First-principles data

1. Nb₂PtSe₆ [C2/m], neutral Se-site vacancy (V_Se) (site 1 of 3), 27-atom cell: r2SCAN average DOS within approximately ±0.4 eV of the Fermi level 0.296 states/eV per atom